First-principles data

[rev-vdW-DF2] the reaction cyclo[CCH(O)CHCHCHCH]* → cyclo[CCCH(O)CHCHCH]* + H* on Ru(10-11) (remark: this method missed its lab check): transition-state energy relative to the adsorbed reactant = 0.49 eV
[HSE06-D3(BJ)//r2SCAN+rVV10] Si(111) with every top Si atom bearing a single Br, etch step (*Si)2SiBr2 + HBr(g) → (*Si)SiBr3 + *SiH (HBr breaking the Si-Si back bond; once the site has reacted with 1 HBr), periodic surface cell, 1.15 nm² in area (remark: not checked against measurements; includes the strain of a crowded layer): adsorption energy before reaction (negative if bound) = -0.28 eV
[HSE06-D3(BJ)//r2SCAN+rVV10] α-cristobalite SiO₂ cut along the (101) plane and hydroxylated to 4.9 Q³ Si–OH groups per nm², etch step (*O)3SiCl + HF(g) → (*O)3SiF + HCl(g) (HF replacing Cl), simulation box with 1.63 nm² in-plane area (remark: r2SCAN+rVV10 missed its lab check on barriers; a higher saddle may lie on the way): activation energy Ea with respect to the adsorbed reactant state = 1.92 eV, saddle-point energy relative to the separated-reactant asymptote = 1.24 eV, ΔE‡_rev (adsorbed products → TS) = 2.01 eV
[DD-PBE0 on HSE06 geometries] indium gallium zinc oxide (P2/m, no. 10), vacancy-vacancy pair (V_O–V_Ga), Ga and Zn ordered in rows, charge 0, spin 1/2, on the O site with 2 Ga and 2 Zn at a mean 1.99 Å, about C1 symmetry, nucleus: O with 3 In at 2.10 to 2.11 Å, 3.1 Å from the atom with the most spin: isotropic hyperfine parameter a for ¹⁷O = -5.82 MHz, ¹⁷O dipolar hyperfine coupling T (A∥ = a_iso + 2T) = -4.53 MHz, oxygen-17 quadrupole coupling constant (QCC) = 3.09 MHz, net unpaired spin inside the atomic Voronoi polyhedron = 0.024 electrons